Computed values

Li₂PtSi [P4/nmm]
functional: r2SCAN
volume: 14 Å³/atom

Ba2CaCl6 [P-62m]
functional: r2SCAN, of the electrons alone, at long wavelengths
refractive index n: 1.783
double refraction: 0.027